Y$_{4}$AsBiSb$_{2}$ (space group Cmmm), (001) biaxial strain, ε = -3.6% | hybrid DFT (HSE06) | DOS within ~0.2 eV of E$_{F}$ 0.096 states/eV per atom | strain-induced change in total energy 32.64 meV per atom | mean in-plane stress σ$_{∥}$ (positive = tensile) -5.390 GPa
TiMo$_{2}$Pt (space group F$\bar{4}$3m) | MS1 | DOS within ~0.2 eV of E$_{F}$ 1.336 states/eV per atom | Fermi velocity averaged over the Fermi surface 2.580 10⁵ m/s
Y2CuAl3 (space group Cm) | r²SCAN+SOC | DOS within ~0.2 eV of E$_{F}$ 0.595 states/eV per atom
InGa$_{4}$As$_{2}$Sb$_{3}$ (space group R3m), +1.5% [0001] uniaxial strain, lateral dimensions fixed | DFT (r2SCAN) | DOS within ~0.2 eV of E$_{F}$ 0.023 states/eV per atom | strain-induced change in total energy 2.226 meV per atom | uniaxial stress (tension positive) 1.706 GPa
Hf$_{6}$CNO (space group P312), -3% axial strain in the [1$\bar{1}$00] direction | vdW-DF-cx | DOS within ~0.2 eV of E$_{F}$ 0.683 states/eV per atom
TiAg$_{2}$In (space group F$\bar{4}$3m), at the lattice parameters of ZrAg$_{2}$In | hybrid DFT (HSE06) | DOS within ~0.2 eV of E$_{F}$ 0.517 states/eV per atom | Fermi velocity averaged over the Fermi surface 3.854 10⁵ m/s
Hf$_{3}$ZrB$_{2}$S$_{2}$ (space group P3m1) | HISS | DOS within ~0.2 eV of E$_{F}$ 0.290 states/eV per atom
ordered LaP$_{0.5}$Sb$_{0.5}$ (space group P4/mmm) | DFT (LDA) | DOS within ~0.2 eV of E$_{F}$ 0.124 states/eV per atom
LuCo2Ge2 (space group I4/mmm), -1.5% uniaxial strain along [001] | DFT (LDA) | DOS within ~0.2 eV of E$_{F}$ 0.661 states/eV per atom | strain-induced change in total energy 1.779 meV per atom | uniaxial stress (tension positive) -2.316 GPa
TiIrRhIn (space group I$\bar{4}$m2), (001) biaxial strain, ε = -1% | hybrid DFT (HSE06) | DOS within ~0.2 eV of E$_{F}$ 0.232 states/eV per atom | Fermi velocity averaged over the Fermi surface 8.113 10⁵ m/s | strain-induced change in total energy 3.030 meV per atom | mean in-plane stress σ$_{∥}$ (positive = tensile) -3.146 GPa
CuAl (space group P4mm) | mBEEF | DOS within ~0.2 eV of E$_{F}$ 0.297 states/eV per atom
YTa$_{2}$Si$_{2}$C (space group P4/mmm), at the lattice parameters of YMo$_{2}$Si$_{2}$C | DFT (PBEsol) | DOS within ~0.2 eV of E$_{F}$ 0.398 states/eV per atom | ħω_p (directional average) 3.573 eV | ħω_p,ab 3.861 eV | intraband plasma energy for polarisation parallel to the c axis 2.911 eV | ρ$_{0λ}$ averaged over transport directions 18.63 10⁻¹⁶ Ω m² | ρλ perpendicular to the c-axis 15.66 10⁻¹⁶ Ω m²
SrZnAg (space group P-6m2) | DFT (PBEsol) | DOS within ~0.2 eV of E$_{F}$ 0.581 states/eV per atom | Fermi velocity averaged over the Fermi surface 6.084 10⁵ m/s | ħω_p (directional average) 5.530 eV | ħω_p,ab 6.008 eV | intraband plasma energy for polarisation parallel to the c axis 4.422 eV | ρ$_{0λ}$ averaged over transport directions 13.24 10⁻¹⁶ Ω m²
Nb$_{2}$PdSi$_{2}$ (space group Immm) | HSE03 | DOS within ~0.2 eV of E$_{F}$ 0.252 states/eV per atom
NiSi (space group Pmmn) | r²SCAN+SOC | DOS within ~0.2 eV of E$_{F}$ 0.213 states/eV per atom | Fermi velocity averaged over the Fermi surface 4.619 10⁵ m/s
YFe$_{2}$Ga$_{2}$C (space group P4/mmm), (001) biaxial strain, ε = -1.5% | DFT (PBEsol) | DOS within ~0.2 eV of E$_{F}$ 0.572 states/eV per atom | strain-induced change in total energy 8.066 meV per atom | mean in-plane stress σ$_{∥}$ (positive = tensile) -6.706 GPa
Sc2Co3Ga (space group R-3m), at 2.5 GPa | HSE03 | DOS within ~0.2 eV of E$_{F}$ 0.544 states/eV per atom
W$_{2}$RuNi (space group Pmm2) | r²SCAN-L (remark: doubtful: the average over energy may be far from the value at the Fermi level itself, and can even change the other way) | DOS within ~0.2 eV of E$_{F}$ 0.934 states/eV per atom
Hf$_{5}$ZrGa$_{2}$N$_{2}$ (space group Amm2), at the lattice parameters of ZrV$_{5}$Ga$_{2}$N$_{2}$ | DFT (PBEsol) | DOS within ~0.2 eV of E$_{F}$ 0.521 states/eV per atom
InH3 (space group Immm) | HSE06+D3(BJ) | DOS within ~0.2 eV of E$_{F}$ 0.069 states/eV per atom
Rh2Zr3Cd (space group Fmmm), on the lattice of Rh2CdIn3 | TPSS | DOS within ~0.2 eV of E$_{F}$ 0.894 states/eV per atom
IrSn$_{2}$ (space group Fm$\bar{3}$m) | DFT (PBEsol) | DOS within ~0.2 eV of E$_{F}$ 0.441 states/eV per atom | Fermi velocity averaged over the Fermi surface 7.568 10⁵ m/s | ħω_p (directional average) 5.962 eV | ρ$_{0λ}$ averaged over transport directions 11.43 10⁻¹⁶ Ω m²
ordered Zr$_{2.5}$Ti$_{0.5}$Sn (space group I4/mmm), +4.5% shear deformation between [001] and [110] | AM05 | DOS within ~0.2 eV of E$_{F}$ 1.230 states/eV per atom | strain-induced change in total energy 9.946 meV per atom | stress in shear 3.375 GPa
Cu2MoBr6 (space group R-3), +1.2% biaxial strain in the (0001) plane | DFT (LDA) | DOS within ~0.2 eV of E$_{F}$ 0.504 states/eV per atom | spin polarisation near the Fermi level 99.77 % | highest spin magnetic moment among all atomic sites 2.050 μ_B
TiSTe (space group P$\bar{6}$m2) | r²SCAN+D3(BJ) | DOS within ~0.2 eV of E$_{F}$ 0.637 states/eV per atom | spin polarisation near the Fermi level 24.43 % | highest spin magnetic moment among all atomic sites 0.108 μ_B
Sn5Pb2Si3 (space group R3m) | optB88-vdW | DOS within ~0.2 eV of E$_{F}$ 0.338 states/eV per atom
LaSc$_{2}$Al$_{3}$ (space group P4/mmm) | DFT (r2SCAN) | DOS within ~0.2 eV of E$_{F}$ 0.487 states/eV per atom | ħω_p (directional average) 3.290 eV | ħω_p,ab 3.744 eV | intraband plasma energy for polarisation parallel to the c axis 2.108 eV | ρ$_{0λ}$ averaged over transport directions 19.94 10⁻¹⁶ Ω m² | ρλ perpendicular to the c-axis 15.59 10⁻¹⁶ Ω m²
ordered RhCd$_{0.5}$Hg$_{1.5}$ (space group Cmmm), +3% [010] uniaxial strain, lateral dimensions fixed | vdW-DF-cx | DOS within ~0.2 eV of E$_{F}$ 0.410 states/eV per atom
SrPtSn2Si (space group I4mm), on the lattice of BaPtSn2Si | HISS | DOS within ~0.2 eV of E$_{F}$ 0.222 states/eV per atom
Ta$_{3}$RuN$_{4}$ (space group P$\bar{6}$m2) | LDA (VWN) | DOS within ~0.2 eV of E$_{F}$ 0.456 states/eV per atom
W$_{3}$CuAl$_{2}$ (space group P2/m) | HLE17 | DOS within ~0.2 eV of E$_{F}$ 0.533 states/eV per atom
BaPdZn2 (space group R-3m), on the lattice of BaCuZn2 | OFR2 | DOS within ~0.2 eV of E$_{F}$ 0.646 states/eV per atom | Fermi velocity averaged over the Fermi surface 4.646 10⁵ m/s